First-principles data

Within PBEsol+D3(BJ), BiAs7 in R3m (remark: doubtful: it includes the strain energy of another functional's geometry) is found to have a ΔE_mix vs. R-3m Bi and R-3m As of 56.39 meV/atom.